Relaxed structures from a DFT study of a free-standing (-101) film of 8 cation layers cut from monoclinic (P21/c) ZrO2; with 3 HCl taken up on each face per 35 Å² cell

They can include metastable forms, forms that only their symmetry keeps from distorting, and reference structures, such as a clean host or a free molecule. Many lattices were held, and may come from another functional. Learned potentials proposed many of the starting structures, and made any amorphous part.

A film (6 Cl, 6 H, 32 O and 16 Zr atoms), relaxed in r2SCAN+rVV10:
60
Lattice="5.2336 0 0 0 6.7597 0 0 0 33.2" pbc="T T F"
Cl 1.412 2.076 7.001
H 4.787 2.783 7.452
H 4.149 4.235 7.564
Cl 4.025 6.457 7.74
O 4.014 3.296 7.795
Cl 1.379 4.903 8.386
H 0.713 0.656 8.7
Zr 2.44 2.743 9.245
O 1.257 0.829 9.5
Zr 2.893 6.2 9.951
O 3.707 1.389 10.065
O 3.559 4.265 10.347
O 0.975 3.046 10.727
Zr 0.206 1.155 11.394
O 1.335 5.905 11.485
Zr 5.052 4.372 11.83
O 4.035 6.323 11.775
O 4.389 2.475 12.533
O 1.756 1.321 12.745
Zr 2.414 6.121 13.361
O 1.356 4.151 13.485
O 3.9 4.618 13.726
Zr 2.838 2.649 13.888
O 3.509 0.684 14.508
O 0.883 6.332 14.711
Zr 0.221 4.378 15.332
O 1.278 2.394 15.484
O 3.972 2.869 15.727
Zr 5.024 0.882 15.871
O 4.374 5.685 16.509
O 1.757 4.58 16.694
Zr 2.407 2.622 17.331
O 1.354 0.636 17.475
O 3.894 1.111 17.718
Zr 2.837 5.888 17.87
O 3.5 3.933 18.49
O 0.891 2.822 18.693
Zr 0.22 0.859 19.314
O 1.283 5.648 19.476
O 3.971 6.115 19.717
Zr 5.029 4.146 19.84
O 4.37 2.187 20.457
O 1.769 1.032 20.67
O 1.414 3.945 21.427
Zr 2.432 5.896 21.374
O 3.947 4.362 21.716
Zr 2.82 2.354 21.807
O 3.59 0.461 22.475
O 0.938 6.003 22.854
O 1.089 2.118 23.138
Zr 0.273 4.067 23.251
O 3.871 2.679 23.701
Zr 5.055 0.765 23.956
H 3.326 2.851 24.502
Cl 3.994 5.363 24.819
O 1.391 0.209 25.411
Cl 1.408 3.808 25.459
H 1.522 6.029 25.642
H 2.17 0.718 25.748
Cl 4.019 1.431 26.199

A film (6 Cl, 6 H, 32 O and 16 Zr atoms), relaxed in r2SCAN+rVV10:
60
Lattice="5.2336 0 0 0 6.7597 0 0 0 34.4" pbc="T T F"
Cl 0.759 0.522 7.001
H 1.617 1.361 7.509
Cl 3.21 2.701 8.26
H 3.584 5.446 8.505
H 4.432 6.756 8.74
O 3.692 6.218 9.08
Cl 1.174 4.83 9.653
Zr 2.472 2.753 10.627
O 1.401 0.948 10.762
O 3.879 1.316 11.061
Zr 2.819 6.272 11.137
O 3.579 4.267 11.475
O 0.991 3.094 12.023
Zr 0.226 1.145 12.498
O 1.31 5.908 12.67
O 3.979 6.34 12.934
Zr 5.01 4.39 13.046
O 4.284 2.483 13.617
O 1.702 1.313 13.96
Zr 2.385 6.137 14.557
O 1.326 4.159 14.685
O 3.881 4.624 14.913
Zr 2.821 2.645 15.059
O 3.516 0.694 15.671
O 0.883 6.331 15.933
Zr 0.205 4.38 16.534
O 1.259 2.396 16.682
O 3.948 2.871 16.91
Zr 5.005 0.888 17.067
O 4.336 5.692 17.689
O 1.723 4.579 17.909
Zr 2.388 2.624 18.522
O 1.336 0.637 18.673
O 3.879 1.115 18.912
Zr 2.819 5.89 19.07
O 3.495 3.935 19.674
O 0.885 2.819 19.9
Zr 0.205 0.859 20.512
O 1.266 5.648 20.677
O 3.954 6.116 20.913
Zr 5.013 4.145 21.035
O 4.351 2.187 21.651
O 1.752 1.029 21.872
O 1.401 3.943 22.627
Zr 2.417 5.895 22.575
O 3.935 4.362 22.913
Zr 2.805 2.353 23.005
O 3.578 0.46 23.674
O 0.926 6.001 24.056
O 1.076 2.116 24.337
Zr 0.26 4.065 24.448
O 3.858 2.678 24.899
Zr 5.042 0.763 25.158
H 3.311 2.853 25.698
Cl 3.987 5.361 26.025
O 1.381 0.209 26.613
Cl 1.401 3.806 26.655
H 1.518 6.028 26.838
H 2.16 0.719 26.949
Cl 4.011 1.433 27.399

A film (6 Cl, 6 H, 32 O and 16 Zr atoms), relaxed in r2SCAN+rVV10:
60
Lattice="5.2336 0 0 0 6.7597 0 0 0 34" pbc="T T F"
Cl 1.411 2.076 7.015
H 4.784 2.783 7.467
H 4.15 4.237 7.584
O 4.013 3.298 7.811
Cl 4.022 6.461 7.757
Cl 1.376 4.906 8.397
H 0.705 0.657 8.717
Zr 2.434 2.746 9.259
O 1.25 0.832 9.517
Zr 2.887 6.204 9.968
O 3.7 1.393 10.081
O 3.554 4.269 10.359
O 0.971 3.05 10.743
Zr 0.198 1.159 11.411
O 1.33 5.908 11.503
Zr 5.044 4.375 11.843
O 4.029 6.326 11.79
O 4.378 2.482 12.544
O 1.742 1.324 12.767
Zr 2.406 6.126 13.382
O 1.346 4.155 13.505
O 3.892 4.622 13.74
Zr 2.832 2.653 13.905
O 3.512 0.692 14.515
O 0.888 6.335 14.744
Zr 0.211 4.381 15.349
O 1.271 2.394 15.506
O 3.96 2.874 15.745
Zr 5.012 0.886 15.896
O 4.345 5.692 16.508
O 1.724 4.577 16.732
Zr 2.394 2.621 17.352
O 1.337 0.638 17.511
O 3.882 1.114 17.736
Zr 2.828 5.891 17.884
O 3.506 3.939 18.484
O 0.904 2.816 18.747
Zr 0.21 0.867 19.362
O 1.271 5.646 19.509
O 3.948 6.112 19.731
Zr 5.005 4.133 19.861
O 4.322 2.199 20.458
O 1.673 1.032 20.803
Zr 2.398 5.881 21.372
O 1.364 3.924 21.491
O 3.925 4.362 21.744
Zr 2.847 2.366 21.923
O 3.621 0.418 22.389
O 0.946 6.013 22.916
Zr 0.204 3.999 23.281
O 1.272 2.194 23.383
O 4.028 2.559 23.649
Zr 5.095 0.755 23.795
Cl 3.76 5.453 24.746
O 1.061 4.132 25.317
H 1.861 3.665 25.637
H 1.014 4.989 25.786
Cl 0.811 0.488 26.114
H 2.379 1.697 26.739
Cl 3.242 2.656 26.985
